We ran PBE+D3(BJ) on a sheet of GeSSe (space group P3m1) (1 layer) and found that its average distance from each atom to its closest neighbor is 2.477 Å, its distance between the outermost atomic planes is 2.911 Å and its lattice constant a is 3.502 Å.
When CdInAlO4 (space group R3m) is calculated with TPSS (remark: doubtful: it includes the strain energy of another functional's geometry), the ΔE_f is -1.93 eV/atom.
We ran PW91 on a (010)-oriented M'-YTaO4 surface (t_film = 16.3 Å) and found that its electron affinity (EA) is 3.56 eV.
We ran PBEsol on a (110)-oriented HfTiRuCu surface (space group P4mm) (t_film = 8.8 Å) and found that its work function is 4.25 eV.
We ran PET-OMat-S (machine-learned potential) on a (100)-oriented MoMn surface (space group Cmmm) (t_film = 7.8 Å) and found that its surface energy per unit area is 2.75 J/m².
When a (001)-oriented HfTi2N3 surface (space group Immm) (t_film = 18.3 Å) is calculated with PBE, the DOS within ~0.2 eV of E_F is 0.396 states/eV per atom.
We ran LDA on a sheet of VAsBr (space group P3m1) (1L nanosheet) (remark: doubtful) and found that its work function is 4.63 eV.
We ran WC on a Ga substitutional on Si (Ga_Si) (3-fold site) in Si2CGe (space group R3m) (sublattice concentration 1/14) (remark: doubtful: it includes the strain energy of another functional's geometry) and found that its substitution energy E_sub is -0.95 eV.
We ran PBEsol on WIr2 (space group Fd-3m) and found that its V/N is 15.2 Å^3/atom.
We ran PBE on AgGaO2 (space group P3m1) and found that its Fermi-surface average of v_F is 1.284 10⁵ m/s, its arithmetic mean of the Voigt and Reuss shear moduli is 20.24 GPa, its VRH-averaged elastic modulus E is 56.40 GPa, its stiffness matrix element C11 is 116.8 GPa, its stiffness matrix element C12 is 68.11 GPa and its stiffness matrix element C13 is 62.67 GPa.
When α-LiH2N (space group I-4) is calculated with HSE06@PBE, the calculated largest gap near E_F is 4.847 eV and the calculated electronic gap between occupied and empty levels is 4.847 eV.
We ran PBE on Sc3CuS3TeSe (space group P-6) and found that its V/N is 31.4 Å^3/atom.
When Ta2NbGe6 (space group C222) is calculated with WC, the calculated energy band gap is 0.00 eV.
We ran PBE on a (100)-oriented K5Ca2Bi3 surface (space group I4/mmm) (t_film = 11.3 Å) and found that its average distance from each atom to its closest neighbor is 3.434 Å, its film thickness t from the outermost nuclear positions is 9.422 Å and its minimum nearest-neighbour distance is 3.147 Å.
We ran PBEsol on the (100) surface of NbGeSb (space group P4/nmm) (5.5 Å film) and found that its average distance from each atom to its closest neighbor is 2.716 Å, its film thickness t from the outermost nuclear positions is 3.708 Å and its minimum nearest-neighbour distance is 2.622 Å.
We ran LDA on a neutral O interstitial defect (O_i) in Hf5CN4 (space group R-3m) (30-site supercell, all Δμ = 0 relative to the elemental phases) (remark: doubtful: it includes the strain energy of another functional's geometry) and found that its E_form is -1.52 eV.
When a (100)-oriented TiSi surface (space group Cmmm) (t_film = 7.2 Å) is calculated with PET-MAD-S 1.6 (machine-learned potential), the surface energy per unit area is 1.73 J/m².
We ran LDA on GeH (space group P-3m1) and found that its hole eff. mass (directional harmonic avg.) is 0.100 m0.
We ran PET-OMAD-S (machine-learned potential) on TiWSn4 (space group Fdd2) and found that its V/N is 20.8 Å^3/atom.
When VAlO3 (space group R-3) is calculated with PBEsol, the magnetization M is 0.40 μB/atom.
We ran PBEsol on Sb substituting for Se in a sheet of In2SeS (11.1% Sb) and found that its net spin magnetization integrated over the cell is 1 Bohr magnetons and its maximum local spin moment is 0.193 Bohr magnetons.
When a neutral Te vacancy (V_Te) (6-fold site) in a sheet of Bi2Te3 (35-atom host supercell, Bi-rich regime) is calculated with PET-OMat-S+D3(BJ) (machine-learned potential), the E_form is 1.91 eV.
We ran PW91 on N substituting for O (next to 2 Zr) in Pb2ZrTiO6 (space group Amm2) (8.33% N) and found that its net spin magnetization integrated over the cell is 1 Bohr magnetons and its maximum local spin moment is 0.659 Bohr magnetons.
When a sheet of Sn3SeS5 is calculated with HSE06@PBE (remark: doubtful), the electron affinity (EA) is 4.85 eV.
We ran HSE06 on S substituting for Cl in Rb2Cs2PCl (space group R-3m) (1 in 4) and found that its net spin magnetization integrated over the cell is 1 Bohr magnetons and its maximum local spin moment is 0.135 Bohr magnetons.
When a (0001)-oriented hexagonal GeO2 surface (t_film = 5.8 Å) is calculated with r2SCAN (remark: doubtful: it includes the strain energy of another functional's geometry), the surface energy per unit area is 1.86 J/m².
We ran PW91 on the (110) surface of CoPt2Ni (space group Pmmm) (6.4 Å film) (remark: doubtful: it includes the strain energy of another functional's geometry) and found that its surface energy per unit area is 1.85 J/m².
In experiments on MgTi2O5 (Cmcm), the band gap is 3.6 eV (298 K). When karrooite (MgTi2O5) (space group Cmcm) is calculated with HSE06, the calculated lowest direct band-gap energy E_dir is 4.477 eV.
We ran PBEsol on a (111)-oriented La3Mg surface (space group Pm-3m) (t_film = 5.8 Å) and found that its average distance from each atom to its closest neighbor is 3.333 Å, its film thickness t from the outermost nuclear positions is 2.789 Å and its minimum nearest-neighbour distance is 3.333 Å.
When an Au substitutional on Co (Au_Co) in La2FeCoSi2 (space group P-4m2) (sublattice concentration 1/4) is calculated with PBEsol, the substitution energy E_sub is 0.75 eV.
When a (100)-oriented matlockite-type BaFCl surface (space group P4/nmm) (t_film = 8.9 Å) is calculated with LDA, the electron affinity (EA) is 1.54 eV.
When a Se substitutional on Cl (Se_Cl) in LiCl (space group Immm) (+1.5% (110) epitaxial strain, dopant fraction 1/27) is calculated with PET-OMat-S (machine-learned potential), the substitution energy E_sub is 2.98 eV.